r²SCAN+rVV10 run on ZrSiTe (P4/nmm) (remark: doubtful: it includes the strain energy of another functional's geometry) finished: enthalpy of formation = -0.91 eV atom⁻¹
PBEsol run on Ge2Si (C2/m) finished: lowest optical-branch frequency at the BZ center (negative for an imaginary mode) = 82.17 cm^-1
PET-OMAD-S (machine-learned potential) run on Sc3AlN4 (Cmmm), -1.6% biaxial strain in the (001) plane finished: average volume per atom = 10.2 A^3/atom
r²SCAN+D3(BJ) run on NbPtSe2Te2 (Pm) finished: average volume per atom = 24.4 A^3/atom
PBE run on Ni3SO6 (R3), spins alternating (10-10) planes finished: net spin moment = 0.00 μ_B/atom
PBE run on VCo2Pd (R-3m) finished: net spin moment = 0.22 μ_B/atom
PBE run on WMo3Se2Te6 (P3m1) finished: calculated minimum vertical band gap = 0.669 eV
PBE0@PBE run on Li2BiAsSnS6 (P3) finished: calculated minimum vertical band gap = 2.659 eV
PBEsol run on YScTaNbO8 (P2), -3.6% uniaxial strain along [001] finished: electron band mass = 2.21 mₑ
vdW-DF-cx run on NiCuZn2 (Pmmm) finished: lowest optical-branch frequency at the BZ center (negative for an imaginary mode) = 151.6 cm^-1
PET-OMat-S (machine-learned potential) run on VTiC2 (P-6m2) finished: lowest optical-branch frequency at the BZ center (negative for an imaginary mode) = 297.6 cm^-1
PET-OMat-S (machine-learned potential) run on Ga5Al3N8 (Cm), -2% uniaxial strain along [001] finished: average volume per atom = 11.2 A^3/atom